Simulation summary

According to ωB97M-V/SMD//B3LYP-D4, the aqueous cleavage of the Sn-O bond of Sn(CH3)2(OH)-OSn(OH)2CH3 (a cluster model of a tin-oxo resist) by HF (3 further explicit waters, etchant at 1 mol/L, a path on which the metal first binds the new group) (remark: this method missed its lab check; includes the metal's uptake of water; the metal may hold too few waters; forms with a further bridge, which can be much lower, were left out) has an electronic energy of the reactant complex relative to the separated reactants of -89.0 kJ/mol, an electronic energy of the first transition state relative to the separated reactants (Sn-F forms and 3 H transfers) of -56.3 kJ/mol, an electronic energy of the first intermediate relative to the separated reactants (with the bond whole and a new group other than water on the metal) of -109.6 kJ/mol, an electronic energy of the second transition state relative to the separated reactants (2 H transfers) of -62.7 kJ/mol, an electronic energy of the second intermediate relative to the separated reactants (with the bond whole and a new group other than water on the metal) of -109.8 kJ/mol and an electronic energy of the product complex relative to the separated reactants of -97.6 kJ/mol.
At the ωB97M-V/SMD//B3LYP-D4 level, the aqueous oxidation of the Si-Si bond of Si(OH)F-Si on an edge of a ten-atom cage cut from silicon and capped with H, as on a (100) face (a cluster model of silicon) by H2O2 with F⁻ (3 further explicit waters, etchant at 1 mol/L, its parts already together, multistep oxidation) (remark: this method missed its lab check) shows an electronic energy of the reactant complex relative to the separated reactants of -46.6 kJ/mol, an electronic energy of the first transition state relative to the separated reactants (Si-O forms and 2 H transfers) of -26.2 kJ/mol, an electronic energy of the intermediate relative to the separated reactants (adduct) of -43.5 kJ/mol, an electronic energy of the second transition state relative to the separated reactants (Si-O forms, Si-Si breaks, O-O breaks and 3 H transfers) of -13.9 kJ/mol and an electronic energy of the product complex relative to the separated reactants of -569.8 kJ/mol.
At the ωB97M-V/SMD//B3LYP-D4 level, the aqueous oxidation of the Si-H bond of SiH2(NH2)-H (a cluster model of hydrogen-rich nitride or polysilazane) by HO2⁻ (3 further explicit waters, etchant at 1 mol/L, multistep oxidation) (remark: this method missed its lab check) shows an electronic energy of the reactant complex relative to the separated reactants of -26.6 kJ/mol, an electronic energy of the first intermediate relative to the separated reactants (adduct) of -52.1 kJ/mol, an electronic energy of the second transition state relative to the separated reactants (H transfer) of -27.4 kJ/mol, an electronic energy of the second intermediate relative to the separated reactants (adduct) of -70.4 kJ/mol, an electronic energy of the third transition state relative to the separated reactants (Si-O forms) of -35.2 kJ/mol and an electronic energy of the third intermediate relative to the separated reactants (adduct) of -71.1 kJ/mol.
At the ωB97M-V/SMD//B3LYP-D4 level, the aqueous cleavage of the Si-Si bond of SiHF2-SiH3 (a cluster model of silicon) by water (helped by H3PO4) (3 further explicit waters, etchant at 1 mol/L, associative path) (remark: this method missed its lab check) shows an electronic energy of the reactant complex relative to the separated reactants of -39.5 kJ/mol, an electronic energy of the first transition state relative to the separated reactants (Si-O forms and H transfer) of -5.1 kJ/mol, an electronic energy of the intermediate relative to the separated reactants (adduct) of -24.2 kJ/mol, an electronic energy of the second transition state relative to the separated reactants (Si-Si breaks and H transfer) of 41.5 kJ/mol and an electronic energy of the product complex relative to the separated reactants of -142.8 kJ/mol.